Calculated properties

PET-OMat-S (machine-learned potential) gives Ir₅CrV₄ (P4/mmm, no. 123) (remark: without LO-TO splitting) a highest optical phonon frequency at Γ of 297 cm^-1.

PET-OMAD-S (machine-learned potential) predicts that Sc₂SbS (R3m, no. 160) (remark: without LO-TO splitting) has a highest optical phonon frequency at Γ of 325 cm^-1.

PET-OMat-S (machine-learned potential) gives IrNi5 (Cm) (remark: without LO-TO splitting) a highest optical phonon frequency at Γ of 279 cm^-1.

PBEsol gives Sn₂AuPdLa (P4/nmm, no. 129) (remark: without LO-TO splitting) a highest optical phonon frequency at Γ of 215 cm^-1.

PET-OMat-S (machine-learned potential) gives Rh₂V (Pnma, no. 62) (remark: without LO-TO splitting) a highest optical phonon frequency at Γ of 249 cm^-1.

PBEsol predicts that Ca₃Sr₂Ba (P4/mmm, no. 123) (remark: without LO-TO splitting) has a highest optical phonon frequency at Γ of 139 cm^-1.

PET-OMat-S+D3(BJ) (machine-learned potential) predicts that HgHI (P1, no. 1) (remark: without LO-TO splitting) has a highest optical phonon frequency at Γ of 4162 cm^-1.

r2SCAN predicts that CuCoRhIr (P3m1, no. 156) (remark: without LO-TO splitting) has a highest optical phonon frequency at Γ of 297 cm^-1.

PET-MAD-S 1.6 (machine-learned potential) gives Sn₃Pd₂Sr₃ (C2/m, no. 12) (remark: without LO-TO splitting) a highest optical phonon frequency at Γ of 202 cm^-1.

PBEsol predicts that AlFeMnMoV (R3m, no. 160) (remark: without LO-TO splitting) has a highest optical phonon frequency at Γ of 379 cm^-1.

PBEsol predicts that SrZnBiH (P3m1) (remark: without LO-TO splitting) has a highest optical phonon frequency at Γ of 1259 cm^-1.

PET-MAD-S 1.6 (machine-learned potential) gives HfTi2Sb (Cmcm) (remark: without LO-TO splitting) a highest optical phonon frequency at Γ of 276 cm^-1.

vdW-DF-C09 predicts that CaOCl (C2/m, no. 12) (remark: without LO-TO splitting) has a highest optical phonon frequency at Γ of 860 cm^-1.

MACE-MPA-0 (machine-learned potential) gives La₃P₂S (P3̄m1, no. 164) (remark: without LO-TO splitting) a highest optical phonon frequency at Γ of 254 cm^-1.

SevenNet-0 (machine-learned potential) predicts that MoWNb₂ (F4̄3m, no. 216) (remark: without LO-TO splitting) has a highest optical phonon frequency at Γ of 171 cm^-1.

PBEsol gives Ti₄GeSi (P4/mcc, no. 124) (remark: without LO-TO splitting) a highest optical phonon frequency at Γ of 427 cm^-1.